{"formula": "brenkite (Ca2(CO3)F2)", "xc": "DFT-r2SCAN", "E_f [eV/atom]": -3.10}
{"formula": "tetragonal Li2Tl2HgCdS4", "sg": "P-4m2", "xc": "DFT-r2SCAN", "volume per atom [Å3/atom]": 23.3}
{"formula": "pyrochlore Pb2Ta2O7", "sg": "Fd-3m", "xc": "DFT-HSE06", "calculated minimum direct band gap [eV]": 2.69, "calculated band gap with SOC [eV]": 2.58, "mass density [g/cm³]": 9.60, "energy relative to the most stable decomposition products [meV/atom]": 78}
{"formula": "trigonal Mg3Ta3Nb3O11", "sg": "P3m1", "xc": "DFT-r2SCAN", "volume per atom [Å3/atom]": 11.8}
{"formula": "KBa11Ru4H24O3F", "sg": "P4/m", "xc": "DFT-HSE06", "calculated band-gap energy [eV]": 3.41}
{"formula": "NbVO5", "sg": "Cm", "xc": "r2SCAN+rVV10", "total magnetic moment per atom [μB/atom]": 0.00}
{"formula": "hexagonal Pd6SiSb2", "sg": "P-62m", "xc": "DFT-r2SCAN", "E_f [eV/atom]": -0.53}
{"formula": "monoclinic Pr2ZnNiO6", "sg": "P2_1/c", "xc": "DFT-r2SCAN", "shear modulus [GPa]": 69, "Young's modulus [GPa]": 182}
{"formula": "trigonal Zr4C3Cl2", "sg": "P-3m1", "xc": "DFT-r2SCAN", "energy width of the hyperbolic regime [eV]": 0.27, "metric chroma (C*)": 4, "CIELAB L*": 58, "a* (redness/greenness)": 4, "b* value": 3, "minimum ħω_p over polarizations [eV]": 0.40}
{"formula": "rhombohedral Ir3Bi2S2", "sg": "R-3m", "xc": "DFT-r2SCAN", "E_f [eV/atom]": -0.08}
{"formula": "monoclinic Fe3RuS8", "sg": "P2/m", "xc": "DD-r2SCANH with spin-orbit coupling", "calculated band-gap energy [eV]": 1.69}
{"formula": "cubic Sc3ZnO", "sg": "Pm-3m", "xc": "DFT-r2SCAN", "compression modulus [GPa]": 109}